Simulation summary

formula & symmetry & functional & net moment [μB per atom] \\
\hline
AlIn2AgTe4 & P3m1, No. 156 & r²SCAN & 0.0 \\
Lu3Pb2Li3Te8 & P2/m, No. 10 & r2SCAN+rVV10 & 0.0 \\